Computed values

When Li₁₀Co(AsO₄)₄ (Pm) is calculated with r²SCAN+U, the net magnetization is 0.0 μB/atom.